Calculated properties

Crystal & Case & Method & Remark & log10 uptake-rate ratio, W(110) over Si3N4, at 250 °C (lower bound) & log10 uptake-rate ratio, W(110) over Si3N4, at 350 °C (lower bound) & Upper bound of log_10(r_W(110)/r_Si3N4), r = uptake rate, at 250 °C & Upper bound of log_10(r_W(110)/r_Si3N4), r = uptake rate, at 350 °C \\
\hline
bare W(110) versus amorphous Si3N4 with 4.3 NH2 and 4.3 NH per nm² & initial uptake of HfCl4 after the inhibitor CF3COOH (100 Pa; a full layer wherever it stays), precursor partial pressure 10 Pa & transition-state theory on optB88-vdW//r²SCAN+rVV10 (no better than guessing on published processes) & r2SCAN+rVV10 missed its lab check on sticking probabilities; first steps on ideal surfaces, not a film's selectivity; one patch of a glass that a learned potential made; the limits are for a further step that takes 1 s or no time; the slab has a lower form; this approach missed its lab check on selectivity; uptake on Si3N4 is rough; uptake on W(110) is rough & 4.9 & 2.2 & 8.9 & 8.4 \\